First-principles data

compound & symmetry & case & method & result \\
\hline
CaWO4 & I41/a & -2% uniaxial strain along [001] & optB88-vdW & energy relative to the unstrained cell 1.875 meV/atom; uniaxial stress, positive in tension -2.294 GPa \\
ordered Sc0.5In0.5YN2 & C2/m, No. 12 & - & B3PW91 & calculated band gap 2.33 eV \\